DFT results

the reaction CH3O* → CH3* + O* on Ni-terminated δ-Ni2Si(100) (axes b < a < c) by rev-vdW-DF2 (remark: not checked against measurements) → reaction energy E_rxn, non-interacting separate adsorbates -0.31 eV
gas-phase dissociative ionization e⁻ + GeMe2(vinyl) → GeMe2⁺ + C2H3 + 2 e⁻ by PBE0-D3(BJ)//ωB97X-D3(BJ) (remark: not checked against measurements) → 0 K thermochemical threshold energy 10.25 eV
O_i defect in amorphous In-Ga-Zn oxide, cation ratio In:Ga:Zn = 2:1:1, at a site where it rests at charge 0 as a peroxide ion, with O bonded to In at 2.25 Å, In at 2.27 Å, In at 2.28 Å, and O bonded to In at 2.15 Å, In at 2.59 Å, Fermi level at the conduction band minimum, against ½O2 by HISS (remark: a learned potential made the glass; not checked against measurements, and a related check on crystals missed; a single hole may be bound too weakly; one site in one model; a lower form of another sort isn't counted) → formation energy of the defect in the -1 charge state -0.47 eV
clean Co(0001), ordered monolayer of the carboxylic acid C13H26O2 (R-COOH → RCOO* + ½ H2, R = dodecyl), areal density 3.81 nm⁻², 1-molecule supercell by BEEF-vdW on rev-vdW-DF2 geometries (remark: not checked against measurements) → SAM formation energy per molecule vs the unfunctionalized surface and gas-phase precursor (negative if exothermic) -1.61 eV, work function of the surface without the monolayer 5.14 eV
gas-phase DEA channel TaF2(NH2) + e⁻ → TaF2⁻ + NH2 by r²SCAN-D4//ωB97X-D3(BJ) (remark: not checked against measurements; a ground state's spin is unsure) → 0 K thermochemical threshold energy 3.21 eV
initially bare rutile TiO2(110) surface at HBr coverage of 0.9 nm⁻², reaction HBr(g) → HBr(surface, split or whole), cell area 1.15 nm² by rev-vdW-DF2//r²SCAN+rVV10 (remark: not checked against measurements; sensitive to the slab's thickness) → mean reaction energy between zero coverage and this coverage -1.38 eV
wurtzite Zn0.67Mg0.33O doped with 4.17% Sr on the cation sites, relaxed lattice parameters and positions (zero stress), one Zn30Mg16Sr2O48 SQS, no configurational averaging by r²SCAN (remark: not checked against measurements) → kt^2 13.3 %
amorphous In-Ga-Zn oxide (In:Ga:Zn = 1:3:2), O atom (of a hydroxyl; neighbours Ga at 2.05 Å (which has 5 O), In at 2.28 Å (5 O), In at 2.34 Å (6 O); H at 0.991 Å; 0.99 Å from the defect) at interstitial H (charge +1; as a hydroxyl; nearest metals Ga at 2.4 Å, Zn at 2.6 Å, In at 2.6 Å, Ga at 2.7 Å and Zn at 2.9 Å) by LAK on r²SCAN geometries (remark: such values missed their lab check; a learned potential made the glass) → ¹⁷O quadrupole coupling constant (C_Q) 5.01 MHz, asymmetry parameter of the nuclear quadrupole interaction 0.84